According to optB88-vdW//rev-vdW-DF2, BH3 on B-precovered Mo(321) (16.2 B/nm²) (1.11 nm² cell) (remark: the same calculation in rev-vdW-DF2 missed its lab check on clean surfaces; the search may have missed a lower arrangement of the layer) has an energy of adsorption (negative = exothermic) of -2.59 eV and an adsorption energy difference from the bare surface (positive if weaker) of 0.05 eV.